{"compound": "CdZn7Te8", "space_group": "R3m", "method": "r2SCAN meta-GGA", "ρ_calc [g/cc]": 5.627, "mean distance to the closest neighbouring atom [Å]": 2.655, "lattice constant a [Å]": 4.356, "c [Å]": 85.70, "average distance from the Zn site to its 4 nearest neighbors [Å]": 2.657}
{"compound": "PbZrSe3", "space_group": "Pnma", "method": "r2SCAN meta-GGA", "ρ_calc [g/cc]": 6.339, "mean distance to the closest neighbouring atom [Å]": 2.713, "lattice constant a [Å]": 9.687, "b [Å]": 3.943, "c [Å]": 14.69, "average distance from the Pb site to its 8 nearest neighbors [Å]": 3.378}